DFT results

We ran PW91 on orthorhombic Mo2WAl (No. 44) (remark: doubtful: it includes the strain energy of another functional's geometry) and found that its ΔE_mix vs. Immm Mo3Al and Immm W3Al is -10.23 meV atom⁻¹.